DFT results

[r²SCAN+rVV10] IrMnTe4 (P2/m, no. 10): Te 5p orbital occupancy per atom = 4.2, occupied Te 5p band center relative to the Fermi level = -3.26 eV
[r²SCAN] cubic titanium disulfide: K/μ = 1.57, longitudinal sound velocity = 5.62 km s⁻¹, transverse speed of sound = 3.30 km s⁻¹, average sound velocity = 3.66 km s⁻¹, TD = 403 K, lower limit of lattice thermal conductivity = 0.93 W/m-K [measured: TiS2 (P-3m1): Debye temperature 234 K (powder, calorimetric, from T^3 term, counting one atom per formula unit, low-temperature heat capacity)]
[r²SCAN+rVV10] CsCmSiS4 (Pnma): computed Eg (direct) = 3.01 eV
[r²SCAN] ZnCaSrN2 (I4mm, no. 107): VB1–VB2 splitting = 0.00 eV
[r²SCAN] Ga5Cu2Mg4 (P2/m, no. 10): maximum ρλ over the transport axes = 15.1 ×10⁻¹⁶ Ω m²
[r²SCAN] Pt3NiY4 (Pm, no. 6): reflectance (λ = 450 nm) = 47 %, reflectance (λ = 550 nm) = 49 %, reflectance (λ = 633 nm) = 52 %, reflectance (λ = 650 nm) = 53 %
[r²SCAN shifted to the HSE06 gap] Ba5Si2N6 (P2_12_12_1, no. 19): computed absorption threshold measured from the band-gap energy = 0.22 eV, direct absorption onset at α = 10 μm⁻¹ = 3.25 eV, α_direct at λ = 589 nm = 0.00 per μm, maximum theoretical PV efficiency for a 0.5-micrometer-thick absorber (direct absorption only) = 8.6 %
[r²SCAN+rVV10] Bi2LaSb (P4/mmm, no. 123): occupied Bi 6p band center relative to the Fermi level = -2.79 eV, Sb 5s orbital occupancy per atom = 1.7, occupied Sb 5s band center relative to the Fermi level = -9.15 eV, Sb 5p orbital occupancy per atom = 3.3, occupied Sb 5p band center relative to the Fermi level = -2.69 eV
[r²SCAN] W2CuYBa4O12 (P4/mmm, no. 123): mean Ba Bader volume = 22.4 Å³, mean Y Bader volume = 11.7 Å³, mean Cu Bader volume = 11.1 Å³, mean W Bader volume = 8.5 Å³, mean O Bader volume = 13.3 Å³
[r²SCAN] CoYAsH (P4/nmm, no. 129): magnetic moment = 0.20 μB/atom
[r²SCAN+rVV10] hydrogen trititanate (Ti3O5(OH)2) (C2/m, no. 12): avg. Bader charge (Ti) = 2.34 e, avg. Bader charge (O) = -1.18 e, avg. Bader charge (H) = 0.63 e
[r²SCAN] BiLuO3 (R-3, no. 148): shortest Lu–O bond length = 2.19 Å, shortest Bi–O bond length = 2.26 Å
[r²SCAN] AgPd3 (Imm2, no. 44): width of the hyperbolic frequency range = 0.00 eV, mean imaginary dielectric constant ε₂ due to interband transitions at wavelengths of 800 to 2500 nm = 38
[r²SCAN] NpUCe2N6 (P2_1/c, no. 14): absolute value of the spin moment μS at the Ce site (SOC included) = 0.76 μB, absolute value of the spin moment μS at the Np site (SOC included) = 1.11 μB, net spin magnetic moment including spin–orbit interaction = 2.86 μB per formula unit
[r²SCAN+SOC] K2AtCl (R-3m): VB spin splitting = 0.00 meV, valence-band spin-splitting coefficient α = 0.00 eV Å, spin-orbit-induced spin splitting in the conduction band = 0.00 meV, linear spin-splitting coefficient of the conduction band = 0.00 eV Å
[r²SCAN] Mg2Ca7N6 (C2/m, no. 12): stiffness matrix element C46 = 28.8 GPa
[r²SCAN+U] MnK2P4O12 (Cc, no. 9): convex hull distance ΔE_hull = 0.0 meV/atom, ρ_calc = 2.78 g/cm^3
[r²SCAN] Ca2PbTeO6 (R3): convex hull distance ΔE_hull = 71 meV/atom, cohesive energy per atom = 4.73 eV atom⁻¹, ρ_calc = 5.71 g/cm^3, E_form (SOC) = -2.068 eV atom⁻¹
[r²SCAN] PbNaF3 (R3c, no. 161): convex hull distance ΔE_hull = 19 meV/atom, cohesive energy per atom = 4.00 eV atom⁻¹, ρ_calc = 6.04 g/cm^3, E_form (SOC) = -2.624 eV atom⁻¹
[r²SCAN] ordered W0.0625Mo0.9375 (Cmmm, no. 65) (remark: metallic, and in good metals electrons carry most of the heat): K/μ = 2.11, longitudinal sound velocity = 6.47 km s⁻¹, transverse speed of sound = 3.49 km s⁻¹, average sound velocity = 3.89 km s⁻¹, TD = 463 K, lower limit of lattice thermal conductivity = 1.2 W/m-K
[r²SCAN+rVV10] UO2(SeO3) (P21/m): hole DOS mass mdh = 3.3 m_e, effective valence band density of states (300 K) = 1.5e+20 cm^-3, VB1–VB2 splitting = 0.18 eV
[r²SCAN] TiTa(PO4)3 (R3c): K/μ = 2.14, longitudinal sound velocity = 6.75 km s⁻¹, transverse speed of sound = 3.62 km s⁻¹, average sound velocity = 4.05 km s⁻¹, TD = 501 K, lower limit of lattice thermal conductivity = 1.3 W/m-K
[r²SCAN+rVV10] C4H16B2N2 (P-1): K/μ = 1.46, longitudinal sound velocity = 4.24 km s⁻¹, transverse speed of sound = 2.54 km s⁻¹, average sound velocity = 2.81 km s⁻¹, TD = 426 K, lower limit of lattice thermal conductivity = 1.3 W/m-K
[r²SCAN] Y6SiS4 (Cmcm, no. 63): Y 4d orbital occupancy per atom = 2.1, Si 3p orbital occupancy per atom = 3.2, occupied Si 3p band center relative to the Fermi level = -2.23 eV, S 3p orbital occupancy per atom = 4.6, occupied S 3p band center relative to the Fermi level = -5.34 eV